Ta₂WMoP₄ (P6̄m2)
functional: HISS
density of states within about 0.4 eV of the Fermi level: 0.338 states/eV per atom

Sr₂SnS₃ (C2/c)
functional: PET-MAD-S 1.6 (machine-learned potential)
energy of formation: -1.8 eV/atom

Y8SiSe3S4 (R-3m), neutral S vacancy (site 2 of 2), 32-atom cell, from the pure elements
functional: DFT (LDA)
remark: doubtful: it includes the strain energy of another functional's geometry
defect formation energy: 5.1 eV

MnSi₂, (001) film, thickness ~15 Å, Ge replacing the outermost Si atoms
functional: DFT-PBEsol
mean distance to the nearest neighbour: 2.426 Å
height between the outermost atoms: 14.05 Å
distance from a replaced site to the nearest atom of the rest of the film: 2.645 Å

AuSbTe2 (Cmmm), neutral Te-on-Sb antisite, 32-atom cell
functional: HSEsol
density of states within about 0.4 eV of the Fermi level: 0.409 states/eV per atom

AgPSe (Pnma)
functional: PET-OMat-S (machine-learned potential)
elastic Debye temperature: 185.7 K

PdZrMoSe6 (Cm), sheet, 2 layers
functional: HSEsol
density of states within about 0.2 eV of the Fermi level: 0.190 states/eV per atom

InGa₃Al₂As₆ (Pm), neutral arsenic on the gallium site (site 1 of 3), vs. pure elements, 48 atoms/cell
functional: SevenNet-0 (machine-learned potential)
defect formation energy: 1.3 eV

KAgReBr₃Cl₃ (P1)
functional: MACE-MPA-0 (machine-learned potential)
remark: doubtful: it relaxed to a cell whose proportions differ from the given one's by over 8%
transverse speed of sound in a polycrystal: 1.017 km/s
elastic Debye temperature: 105.4 K

Hf₄CuP(101) surface (P4/mcc), 8.1 Å thin film
functional: DFT (r2SCAN)
work function: 3.6 eV

Ca2NbNi3As4 (C222), P substituting for As (site 3 of 3), 1 in 12
functional: r2SCAN+SOC
remark: doubtful: it includes the strain energy of another functional's geometry
substitution energy: -0.4 eV

TiO₂ (P6₃/mmc)
functional: hybrid DFT (HSE06)
mean electron mass: 0.97 m_e
observed: TiO2 (anatase, I41/amd): electron mass = 1 m_e (single crystal)

SrAg₂Al₂ (Cmme), tin incorporated on the aluminum sublattice (4-fold site), 1 of 12 replaced
functional: PET-MAD-S 1.6 (machine-learned potential)
substitution energy: -0.2 eV

HfPTe (C2/m), neutral phosphorus self-interstitial, 30-atom supercell
functional: GAM
density of states within about 0.4 eV of the Fermi level: 0.276 states/eV per atom

PtIn₂ (Fm3̄m)
functional: optB88-vdW
density of states within about 0.4 eV of the Fermi level: 0.387 states/eV per atom

Mg₃LaY₂Ir₃(010) surface (Amm2), 6.3 Å thin film
functional: hybrid DFT (HSE06)
density of states within about 0.2 eV of the Fermi level: 0.418 states/eV per atom

Nb2W2Se7Te (P1), I substituting for Se (site 3 of 7), 1 in 14
functional: MACE-MPA-0 (machine-learned potential)
remark: doubtful: it includes the strain energy of another functional's geometry
substitution energy: 0.9 eV

CaTlBr₃ (P2₁/m)
functional: HISS+SOC
calculated smallest direct gap: 4.775 eV
hole mass (harmonic mean over directions): 1.011 m_e

AuAl (I4/mcm), Ni substituting for Al, 1 in 16
functional: DFT (r2SCAN)
density of states within about 0.4 eV of the Fermi level: 0.302 states/eV per atom

Hf3NbCN2 (Imm2), (010) surface, 11.3 Å film
functional: GAM
work function: 3.1 eV

Rh₄InSn₆(001) surface (I4̄2m), 4.8 Å thin film
functional: DFT-PBEsol
density of states within about 0.2 eV of the Fermi level: 0.518 states/eV per atom

Ag₆SbAsO₈ (P23)
functional: DFT (LDA)
remark: doubtful: it includes the strain energy of another functional's geometry
energy of formation: -0.7 eV/atom

1T-VSe₂, lanthanum incorporated on the vanadium sublattice, 1 of 9 replaced
functional: rVV10
substitution energy: -0.9 eV

Ti5Ta3C4 (Cm), N substituting for C (next to 2 Ta and 4 Ti), 1 in 8
functional: DFT (r2SCAN)
density of states within about 0.4 eV of the Fermi level: 0.611 states/eV per atom

Hf3V2Se9Te (P3m1), Bi substituting for V (next to 6 Se), 1 in 6
functional: MS-PBEl
density of states within about 0.4 eV of the Fermi level: 0.271 states/eV per atom
spin polarisation near the Fermi level: 55.14 %
net spin moment of the cell: 4.639 μB
largest spin moment on one atom: 1.531 μB

Pt₂NiCu₃(100) surface (C2/m), 15.6 Å thin film
functional: HSE12s
calculated band gap: 0.0 eV

Nb₂RhAl₃(101̄0) surface (P6₃/mmc), 4.5 Å thin film
functional: DFT (r2SCAN)
work function: 3.9 eV

EuRh₂Ge₂(100) surface (I4/mmm), 4.1 Å thin film
functional: HSEsol
work function: 4.3 eV

V₂MoFe(110) surface (Fm3̄m), 6.2 Å thin film
functional: HISS+SOC
calculated band gap: 0.0 eV

NpCl₄(110) surface (I4₁/amd), 17.4 Å thin film
functional: DFT-PBEsol
mean distance to the nearest neighbour: 2.587 Å
distance between the film's outermost nuclei: 17.49 Å
shortest distance between two atoms: 2.451 Å

LaScTl₂Se₄ (P2/m)
functional: hybrid DFT (HSE06)
calculated widest gap near the Fermi level: 1.510 eV
calculated gap between filled and empty levels: 1.510 eV

Nb₄W₂C₅ (C2), nitrogen incorporated on the carbon sublattice (site 4 of 5), 1 of 15 replaced
functional: r2SCAN+rVV10+SOC
remark: doubtful: it includes the strain energy of another functional's geometry
substitution energy: -0.4 eV